Crystal  Space group  System  Method  Remark  Result
orthorhombic LuO12Y7  I212121, No. 24  at 300 K  r2SCAN  -  lattice thermal conductivity 10 W/(m K); isotopically pure lattice thermal conductivity 10 W/(m K); lattice thermal conductivity in 100 nm grains 4.9 W/(m K); lattice thermal diffusivity 4.6 mm²/s; isochoric heat capacity 2.26 MJ/(m³ K); heat capacity weighted anharmonic linewidth percent of frequency 1.3
trigonal Al2La6S14Si  P3, No. 143  -  r2SCAN  -  highest polar longitudinal frequency 554 cm-1
HoBi2O4Br  P4/mmm  at 600 K  r2SCAN  -  median speed (heat carriers along the worst direction) 1.4 km/s; median lifetime (heat carriers along the worst direction) 20 ps
CaCuO2  Cmmm  -  r2SCAN  -  isochoric specific heat at 298 K 0.609 J/(g K)
orthorhombic BeCs2F4  Pnma, No. 62  -  r2SCAN  without LO-TO splitting  top optical phonon 842 cm-1
orthorhombic ordered Hg0.5Zn0.5Te  Pna21, No. 33  at 300 K  r2SCAN+rVV10  -  cubic forces at classical thermal displacements percent of harmonic 25; four phonon percent of heat carrying phonons scattering 27; tunnelling percent of conductivity 11
cubic F7Li4Tl  F-43m, No. 216  at 300 K  r2SCAN  -  frequency below which heat is carried in 100 nm grains (50%) 70 cm-1; frequency below which heat is carried in 100 nm grains (90%) 272 cm-1
orthorhombic BaGa2Te4  Cccm, No. 66  -  r2SCAN + spin-orbit coupling  The undoped crystal's own electrons and holes change the coefficient by 10 μV/K or more up to 10¹⁸ per cm³ at 600 K and up to 10¹⁹ at 900 K, and the second set's often at heavier doping and lower temperature too. Those values, of which some even have their sign reversed, hang on the gap, and on giving electrons and holes the same relaxation time. r2SCAN usually makes a gap too narrow. HSE06 gives these bands a gap of 0.95 eV  undoped conductivity over relaxation time (a, 300 K) 1.2e-05 ×10¹⁸ per Ω m s; undoped conductivity over relaxation time (a, 600 K) 0.013 ×10¹⁸ per Ω m s; undoped conductivity over relaxation time (a, 900 K) 0.17 ×10¹⁸ per Ω m s; undoped conductivity over relaxation time (b, 300 K) 1e-05 ×10¹⁸ per Ω m s; undoped conductivity over relaxation time (b, 600 K) 0.011 ×10¹⁸ per Ω m s; undoped conductivity over relaxation time (b, 900 K) 0.15 ×10¹⁸ per Ω m s